DFT results

formula  case  method  remark  ⁶⁷Zn quadrupolar coupling constant C_Q [MHz]
amorphous indium gallium zinc oxide with an atomic ratio of In:Ga:Zn = 1:1:2  Zn atom (bonded to 5 O; 2.57 Å from the defect) at interstitial H (charge +1; as a hydroxyl; nearest metals Zn at 2.3 Å, Zn at 2.6 Å, Zn at 2.6 Å, In at 2.7 Å and In at 2.8 Å)  HSE06 on r2SCAN geometries  such values missed their lab check; a learned potential made the glass  -12.0